Simulation summary

## V4GeSiN2 (11-20) (P-6m2), 4.4 Å thick layer
PBEsol+DMFT results
largest lasting moment of a d shell in the paramagnet: 0.412 μB
largest instantaneous moment of a d shell: 1.859 μB
mass enhancement of the quasiparticles: 1.371

## BaSrZr2O6 (I-42m)
PBE0@PBE results
theoretical band gap: 6.15 eV

## B1 ZrC, cerium substitutional on zirconium (Ce_Zr), 1 of 16 replaced
DFT (PBEsol) results
density of states within about 0.4 eV of the Fermi level: 0.197 states/eV per atom

## LaRhAl2 (Cmcm)
DFT (PBEsol) results
lowest optical phonon at the zone centre (negative if imaginary): 80.68 cm⁻¹

## TiNi2Al5 (P2/m), In substituting for Al (site 3 of 4), 1 in 20
r2SCAN meta-GGA results
substitution energy: 1.00 eV

## La2Zr3Zn2 (R3m)
r²SCAN+SOC results
density of states within about 0.2 eV of the Fermi level: 0.727 states/eV per atom

## IrCo4Pt (11-20) (P-3m1), 7.8 Å thick layer
GAM results
work function: 4.43 eV

## SnPtS4 (P3m1), neutral platinum vacancy (V_Pt), periodic cell with 24 atoms
PBE0@PBE results
remark: doubtful
theoretical widest gap near the Fermi level: 1.885 eV
theoretical gap between filled and empty levels: 1.885 eV

## Sc3Ir3BGe2 (P31m), neutral germanium on the iridium site (Ge_Ir), periodic cell with 27 atoms
DFT (PBEsol) results
density of states within about 0.4 eV of the Fermi level: 0.346 states/eV per atom

## YGa6Al (P4/mmm), neutral C interstitial, 64-atom cell
r²SCAN+SOC results
density of states within about 0.4 eV of the Fermi level: 0.367 states/eV per atom

## CrAl8 (I4/mmm), (001) surface, 3.9 Å film
DFT (PBEsol) results
work function: 4.38 eV

## perovskite CaSnO3 (100), 8.5 Å thick layer
HISS+SOC results
theoretical band gap: 4.04 eV
lab value: bulk CaSnO3 (perovskite, Pnma): optical gap = 4.44 eV